- anti-NiAs-type niobium(III) nitride: DFT (PBE) (remark: doubtful: it includes the strain energy of another functional's geometry) formation energy -1.3 eV per atom [measured: NbN (ε, hexagonal, P63/mmc): formation enthalpy -234 kJ/mol]
- monoclinic BiSb5Se3Te6 (space group Cm): PBE+D3(BJ) formation energy -0.2 eV per atom